{"formula": "diffusion of the Si vacancy along the coincidence interface of tetragonal MoSi2(110) with TiN(001)", "case": "6:12 coincidence cell, rotation angle 1.7°, TiN strained by 2.7% and -3.8%", "xc": "RPBE", "remark": "the same calculation in r2SCAN missed its lab check; an idealized interface", "defect segregation energy with respect to bulk MoSi₂ (negative = bound) [eV]": -1.74}
{"formula": "diffusion of the Mo self-interstitial along the coincidence interface of tetragonal MoSi2(110) with Si-terminated 3C-SiC(111)", "case": "4:9 coincidence cell, rotation angle 0.1°, SiC strained by -2% and -2.3%", "xc": "DFT (PBEsol)", "remark": "the same calculation in r2SCAN missed its lab check; an idealized interface; the defect's lowest form includes an antisite, and might come apart", "defect segregation energy with respect to bulk MoSi₂ (negative = bound) [eV]": -5.10}